Computed values

Task: estimate the PET-MAD-S 1.6 (machine-learned potential) result for tetragonal Fr5HF4(110) surface (I4/m) (film thickness 13.7 Å).
Answer: surface energy σ 0.13 J m-2

Q: What does r²SCAN give for monoclinic CaNi3Sb2(100) surface (C2/m) (film thickness 21.3 Å)?
A: The surface energy σ is 1.07 J m-2.

Task: estimate the r²SCAN result for tetragonal CsCuF3(101) surface (P4/mbm) (film thickness 11.7 Å) (remark: doubtful).
Answer: surface energy σ 0.37 J m-2

Q: What does HSE06 give for rhombohedral Sc4IrNi2(0001) surface (R-3m) (film thickness 21.5 Å) (remark: doubtful: it includes the strain energy of another functional's geometry)?
A: The surface energy σ is 1.00 J m-2.

Task: estimate the HSE06 result for the (001) surface of RhAu8 (I4/mmm) (8.1 Å film) (remark: doubtful: it includes the strain energy of another functional's geometry).
Answer: surface energy σ 1.11 J m-2

Q: What does LDA give for monoclinic K2HgCl4(010) surface (C2/m) (film thickness 10.4 Å) (remark: doubtful: it includes the strain energy of another functional's geometry)?
A: The surface energy σ is 0.18 J m-2.

Q: What does PBEsol give for orthorhombic PdAu4Al(010) surface (Amm2) (film thickness 8.0 Å)?
A: The surface energy σ is 1.24 J m-2.

Task: estimate the HSE06 result for the (010) surface of ZrRuIn (Cmcm) (11.8 Å film) (remark: doubtful: it includes the strain energy of another functional's geometry).
Answer: surface energy σ 0.95 J m-2

Task: estimate the HSE06 result for trigonal Mg6RhAg2(10-10) surface (P-3m1) (film thickness 8.0 Å) (remark: doubtful: it includes the strain energy of another functional's geometry).
Answer: surface energy σ 0.93 J m-2

Task: estimate the HISS result for orthorhombic ZrTa3Ga2(110) surface (Fmm2) (film thickness 6.7 Å) (remark: doubtful: it includes the strain energy of another functional's geometry).
Answer: surface energy σ 2.61 J m-2

Q: What does PBEsol give for orthorhombic WMoGeSi3(010) surface (Cmcm) (film thickness 7.9 Å)?
A: The surface energy σ is 2.34 J m-2.

Q: What does r²SCAN+rVV10 give for hexagonal niobium disilicide(0001) surface (film thickness 11.0 Å) (remark: doubtful: it includes the strain energy of another functional's geometry)?
A: The surface energy σ is 2.65 J m-2.

Task: estimate the SOGGA result for orthorhombic SrCd2(110) surface (Imma) (film thickness 8.5 Å).
Answer: surface energy σ 0.82 J m-2

Q: What does MS0 give for rhombohedral In3Ga2As4Sb(11-20) surface (R3m) (film thickness 4.2 Å) (remark: doubtful: it includes the strain energy of another functional's geometry)?
A: The surface energy σ is 0.40 J m-2.

Q: What does HSE06 give for tetragonal Rh2ZnGe(110) surface (P4/mmm) (film thickness 8.5 Å) (remark: doubtful: it includes the strain energy of another functional's geometry)?
A: The surface energy σ is 1.26 J m-2.

Q: What does HSE06 give for monoclinic Sc3Zn4Al2(110) surface (C2/m) (film thickness 7.7 Å) (remark: doubtful: it includes the strain energy of another functional's geometry)?
A: The surface energy σ is 1.61 J m-2.

Task: estimate the PBEsol result for orthorhombic Ge2Te2S(100) surface (Cmc21) (film thickness 3.8 Å).
Answer: surface energy σ 0.24 J m-2

Task: estimate the r²SCAN+rVV10 result for monoclinic PdNi2Ge2(010) surface (Pm) (film thickness 5.5 Å).
Answer: surface energy σ 1.75 J m-2

Task: estimate the SOGGA result for tetragonal La5In3(101) surface (I4/mcm) (film thickness 13.8 Å) (remark: doubtful: it includes the strain energy of another functional's geometry).
Answer: surface energy σ 0.91 J m-2

Task: estimate the MS-B86bl result for hexagonal ScPt2Zn(11-20) surface (P63/mmc) (film thickness 10.6 Å) (remark: doubtful: it includes the strain energy of another functional's geometry).
Answer: surface energy σ 1.47 J m-2

Task: estimate the PET-OMat-S (machine-learned potential) result for cubic TiNbWAl(110) surface (F-43m) (film thickness 4.5 Å).
Answer: surface energy σ 2.04 J m-2

Q: What does r²SCAN+SOC give for hexagonal Mg4Ir2GeSi(11-20) surface (P-6m2) (film thickness 4.2 Å) (remark: doubtful: it includes the strain energy of another functional's geometry)?
A: The surface energy σ is 1.32 J m-2.

Task: estimate the PBEsol result for monoclinic BaTiS4(001) surface (C2/c) (film thickness 13.9 Å).
Answer: surface energy σ 0.32 J m-2

Q: What does MEAM (force field) give for the (110) surface of Pt4Ni (I4/m) (8.6 Å film)?
A: The surface energy σ is 2.46 J m-2.